MoMnIrGe in F-43m by r²SCAN -> average Bader volume of Mo 14.5 Å³, average Bader volume of Mn 10.0 Å³, average Bader volume of Ir 18.8 Å³, average Bader volume of Ge 12.9 Å³
Pt<sub>2</sub>Ca<sub>3</sub>P<sub>3</sub> in Cmcm by r²SCAN -> average Bader volume of Ca 13.4 Å³, average Bader volume of Pt 25.7 Å³, average Bader volume of P 23.6 Å³
C12H12Br2N2Zn in P-1 by r2SCAN+rVV10 -> average Bader volume of N 13.9 Å³, average Bader volume of H 6.6 Å³, average Bader volume of Zn 12.6 Å³, average Bader volume of C 10.5 Å³, average Bader volume of Br 40.0 Å³
BaSb<sub>2</sub>O<sub>6</sub> in P-31m by r²SCAN -> average Bader volume of Ba 26.2 Å³, average Bader volume of Sb 9.2 Å³, average Bader volume of O 16.2 Å³
Au<sub>2</sub>Cu<sub>3</sub>La in P6/mmm by r²SCAN -> average Bader volume of La 21.6 Å³, average Bader volume of Cu 14.7 Å³, average Bader volume of Au 20.8 Å³
AmFr<sub>2</sub>F<sub>6</sub> in P-3m1 by r²SCAN -> average Bader volume of Fr 38.7 Å³, average Bader volume of Am 16.0 Å³, average Bader volume of F 17.0 Å³
LiNaB<sub>2</sub>N<sub>2</sub>H<sub>10</sub> in P-1 by r2SCAN+rVV10 -> average Bader volume of Na 9.2 Å³, average Bader volume of Li 3.2 Å³, average Bader volume of B 2.9 Å³, average Bader volume of N 16.2 Å³, average Bader volume of H 8.2 Å³
Ba2Pd2Sb in C2/c by r2SCAN+rVV10 -> average Bader volume of Ba 26.4 Å³, average Bader volume of Pd 25.0 Å³, average Bader volume of Sb 32.6 Å³
FeS<sub>2</sub>O<sub>8</sub> in P1 by r2SCAN+U -> average Bader volume of Fe 7.5 Å³, average Bader volume of S 3.5 Å³, average Bader volume of O 15.6 Å³
Na2Pu2O7 in P21/m by r2SCAN+U -> average Bader volume of Na 8.8 Å³, average Bader volume of Pu 14.3 Å³, average Bader volume of O 15.7 Å³
V<sub>4</sub>RhS<sub>8</sub> in P-1 by r²SCAN -> average Bader volume of Rh 14.1 Å³, average Bader volume of V 9.1 Å³, average Bader volume of S 21.4 Å³
Ta3CrGa2C2 in P3m1 by r²SCAN -> average Bader volume of Ta 13.7 Å³, average Bader volume of Cr 10.0 Å³, average Bader volume of Ga 18.4 Å³, average Bader volume of C 10.8 Å³